First-principles data

[r²SCAN+rVV10] In3BiTe6 in P1, No. 1: net magnetic moment μ = 0.00 Bohr magnetons per atom
[r²SCAN+U] NiAl2O3(O2) in C2/c: crystal density = 4.49 g/cm3, energy relative to the most stable decomposition products = 116 meV per atom
[r²SCAN+rVV10] NbNSe in R-3m: modulus of rigidity (G) = 34 GPa, Young's modulus = 86 GPa
[r2SCAN meta-GGA] SrCaMnGeO6 in Pc: crystal density = 5.44 g/cm3, energy relative to the most stable decomposition products = 69 meV per atom, cohesive energy = 5.30 eV/atom